DFT results

Au2CuIn (I-4m2, No. 119), Pb substitutional on In, 1 out of 9; DFT-PBEsol; D(E) averaged from about 0.4 eV below to about 0.4 eV above EF 0.288 states/eV per atom
Ge7Si2C3 (Cm), neutral Si vacancy (site 2 of 2), 36-atom cell; DFT-PBEsol; D(E) averaged from about 0.4 eV below to about 0.4 eV above EF 0.164 states/eV per atom
PdZnIn4 (P4/mmm), Tl substituting for In, 1 in 16; SCAN+rVV10; D(E) averaged from about 0.4 eV below to about 0.4 eV above EF 0.318 states/eV per atom
MnMoPtNi (Pmmm, No. 47); vdW-DF2 (remark: doubtful); D(E) averaged from about 0.4 eV below to about 0.4 eV above EF 0.922 states/eV per atom; spin polarization around the Fermi energy -12.66 %; maximum local spin moment 1.767 μ_B
Ba2P (Cmce); DFT-PBEsol; D(E) averaged from about 0.4 eV below to about 0.4 eV above EF 0.706 states/eV per atom
ordered YTe0.5Se0.5 (P4mm, No. 99), Br substitutional on Te, 1 out of 8; HISS; D(E) averaged from about 0.4 eV below to about 0.4 eV above EF 0.371 states/eV per atom
Mo2Ir3Co3 (P-6m2, No. 187), Re substitutional on Mo (site 1 of 2), 1 out of 6; DFT (r2SCAN); D(E) averaged from about 0.4 eV below to about 0.4 eV above EF 0.607 states/eV per atom; spin polarization around the Fermi energy -4.57 %; total magnetization of the cell 11.49 μ_B; maximum local spin moment 1.518 μ_B
HfTi3Cr3N7 (I4mm, No. 107); DFT-PBEsol (remark: not the ground state); D(E) averaged from about 0.4 eV below to about 0.4 eV above EF 0.485 states/eV per atom; spin polarization around the Fermi energy 19.09 %; VRH shear modulus G 167.3 GPa; modulus of elasticity (Hill average) 416.9 GPa; elastic constant C11 499.9 GPa; elastic constant C12 186.5 GPa